DFT results

second transition state in the aqueous cleavage of the Si-N bond of Si(NH2)3-NHSiH3 (a cluster model of silicon nitride) by water, 3 further explicit waters, in pure water, associative path; at this point: H transfer; B3LYP-D4/C-PCM; Si–N_LG distance (LG: leaving group) 1.938 Å; magnitude of the unstable-mode frequency 722 cm^-1
the second intermediate in the aqueous cleavage of the Si-N bond of Si(NH2)2(OH)-NH2 (a cluster model of silicon nitride) by H3PO4, 3 further explicit waters, etchant at 1 mol/L, associative path; at this point: adduct; B3LYP-D4/C-PCM; Si–N_LG distance (LG: leaving group) 1.941 Å
fifth transition state in the aqueous cleavage of the Si-N bond of Si(NH2)2(OH)-NHSiH3 (a cluster model of silicon nitride) by HF with HCl, 3 further explicit waters, etchant at 1 mol/L, its parts already together, associative path; at this point: Si-N breaks; B3LYP-D4/C-PCM; Si–N_LG distance (LG: leaving group) 2.879 Å; magnitude of the unstable-mode frequency 116 cm^-1
the fourth transition state in the aqueous cleavage of the Si-N bond of Si(NH2)2(OH)-NHSiH3 (a cluster model of silicon nitride) by water (helped by H2SO4), 3 further explicit waters, etchant at 1 mol/L, its parts already together, associative path; at this point: H transfer; B3LYP-D4/C-PCM; Si–N_LG distance (LG: leaving group) 1.951 Å; magnitude of the unstable-mode frequency 766 cm^-1
second intermediate for Si-N bond breaking in silicon nitride wet etching (cluster model SiF3-NHSiH3, aqueous, H2O attack assisted by H3PO4), 3 further explicit waters, etchant at 1 mol/L, associative path; at this point: adduct; B3LYP-D4/C-PCM; Si–N_LG distance (LG: leaving group) 1.924 Å; d(Si–O) of the new bond 1.662 Å; angle of the new bond relative to the bond to the leaving group 87 degrees
second activated complex in the rupture of the Si–N bond of Si(NH2)2(OH)–N(SiH3)2 (a cluster mimicking silicon nitride) by OH⁻ in aqueous medium, 3 further explicit waters, etchant at 1 mol/L, associative path; at this point: Si-N breaks; B3LYP-D4/C-PCM; Si–N_LG distance (LG: leaving group) 2.452 Å; magnitude of the unstable-mode frequency 167 cm^-1
first transition state along the H2SO4-mediated Si–N hydrolysis pathway of an aqueous SiF3-NHSiH3 cluster representing Si3N4, 3 further explicit waters, etchant at 1 mol/L, its parts already together, associative path; at this point: Si-O forms; B3LYP-D4/C-PCM; Si–N_LG distance (LG: leaving group) 1.682 Å; magnitude of the unstable-mode frequency 129 cm^-1; silicon–oxygen separation along the forming bond 2.296 Å; angle between the incoming and leaving groups at the reaction center 83 degrees
gaseous Si(NEt2)(OMe)2, name: (diethylamido)dimethoxosilicon; ωB97X-D3(BJ); Si–N separation 1.715 Å; central atom–ligand distance d(Si–O) 1.656 Å; minimum N-Si-O angle 104 degrees; largest nitrogen–silicon–oxygen bond angle 110 degrees; O–Si–O angle 112 degrees
first transition state along the H3PO4-mediated Si–N hydrolysis pathway of an aqueous Si(NHSiH3)2(NH2)-NH2 cluster representing Si3N4, 3 further explicit waters, etchant at 1 mol/L, associative path; at this point: Si-O forms; B3LYP-D4/C-PCM; Si–N_LG distance (LG: leaving group) 1.729 Å; magnitude of the unstable-mode frequency 75 cm^-1; silicon–oxygen separation along the forming bond 2.247 Å; angle between the incoming and leaving groups at the reaction center 82 degrees
the second transition state in the aqueous cleavage of the Si-N bond of Si(OH)3-NHSiH3 (a cluster model of silicon nitride) by water (helped by ethylenediamine), 3 further explicit waters, etchant at 1 mol/L, associative path; at this point: H transfer; B3LYP-D4/C-PCM; Si–N_LG distance (LG: leaving group) 1.939 Å; magnitude of the unstable-mode frequency 1070 cm^-1
second intermediate for Si-N bond breaking in silicon nitride wet etching (cluster model Si(OH)2F-NHSiH3, aqueous, H2O attack assisted by H3PO4), 3 further explicit waters, etchant at 1 mol/L, associative path; at this point: adduct; B3LYP-D4/C-PCM; Si–N_LG distance (LG: leaving group) 1.851 Å
the second intermediate in the aqueous cleavage of the Si-N bond of SiF2-NH in the ring SiF2NH(SiH2NH)2 (a cluster model of silicon nitride) by water, 3 further explicit waters, in pure water, associative path; at this point: adduct; B3LYP-D4/C-PCM; Si–N_LG distance (LG: leaving group) 1.753 Å; d(Si–O) of the new bond 1.675 Å; angle of the new bond relative to the bond to the leaving group 123 degrees
fourth transition state in the aqueous cleavage of the Si-N bond of Si(OH)3-NHBH2 (a cluster model of SiBN) by HF with H3O⁺, 3 further explicit waters, etchant at 1 mol/L, its parts already together, associative path; at this point: Si-N breaks; B3LYP-D4/C-PCM; Si–N_LG distance (LG: leaving group) 2.316 Å; magnitude of the unstable-mode frequency 191 cm^-1
second intermediate in the aqueous cleavage of the Si-N bond of Si(NH2)2F-NHSiH3 (a cluster model of silicon nitride) by water, 1 further explicit water, in pure water, associative path; at this point: adduct; B3LYP-D4/C-PCM; Si–N_LG distance (LG: leaving group) 1.970 Å; d(Si–O) of the new bond 1.634 Å; angle of the new bond relative to the bond to the leaving group 93 degrees
the first intermediate in the aqueous cleavage of the Si-N bond of Si(OSiH3)2(OH)-NHSiH3 (a cluster model of silicon oxynitride) by OH⁻, 3 further explicit waters, etchant at 1 mol/L, associative path; at this point: adduct; B3LYP-D4/C-PCM; Si–N_LG distance (LG: leaving group) 1.738 Å
fourth intermediate in the aqueous cleavage of the Si-N bond of SiF3-NHSiH3 (a cluster model of silicon nitride) by water (helped by ethylenediamine), 3 further explicit waters, etchant at 1 mol/L, associative path; at this point: adduct; B3LYP-D4/C-PCM; Si–N_LG distance (LG: leaving group) 2.045 Å; d(Si–O) of the new bond 1.589 Å; angle of the new bond relative to the bond to the leaving group 92 degrees